Computed values

Within r²SCAN+rVV10, the reaction Mo(MeCp)(CO)2(NO) → Mo(MeCp)(CO)(NO)* + CO (Mo(MeCp)(CO)2(NO) = dicarbonyl(methylcyclopentadienyl)(nitrosyl)molybdenum) at a full inhibitor layer of acetylacetone (enol) (bound by Hacac + NH2* → C5H7O2* + NH3; 3.4 per nm²), less one molecule per cell, on non-crystalline Si3N4 with 4.3 surface NH2 and 4.3 surface NH per square nanometer (A = 1.16 nm² per cell) (remark: an unconfirmed saddle; one patch of a glass that a learned potential made; the slab has a lower form) is found to have a q_Bader of the reacting N atom at the transition state of -1.52 e, a q_Bader of the reacting Mo atom at the transition state of 1.59 e and a q_Bader of the reacting C atom at the transition state of 1.07 e.